Simulation summary

cubic TiN (Fm-3m), one He atom captured by the Ti monovacancy; PBEsol on rescaled r²SCAN geometries (remark: not checked against measurements); log10 of the vacancies per host atom needed to trap half of the He (100 °C): -53.9; log10 of the vacancies per host atom needed to trap half of the He (400 °C): -30.0; log10 of the vacancies per host atom needed to trap half of the He (800 °C): -18.9
cubic RuAl (Pm-3m), one He atom captured by the Al monovacancy; PBEsol on rescaled r²SCAN geometries (remark: not checked against measurements; the lone vacancy reconstructs, with one Ru atom moved from its own site to a site of Al); log10 of the vacancies per host atom needed to trap half of the He (100 °C): -39.7; log10 of the vacancies per host atom needed to trap half of the He (400 °C): -22.0; log10 of the vacancies per host atom needed to trap half of the He (800 °C): -13.8
tetragonal CuAl2 (I4/mcm), one He atom captured by the Al monovacancy; r²SCAN+rVV10 on rescaled r²SCAN geometries (remark: not checked against measurements); log10 of the vacancies per host atom needed to trap half of the He (100 °C): -19.9; log10 of the vacancies per host atom needed to trap half of the He (400 °C): -11.3; log10 of the vacancies per host atom needed to trap half of the He (800 °C): -7.3